[DFT-LDA] Sr3AsSb (space group Pmmn): theoretical minimum direct band gap = 0.892 eV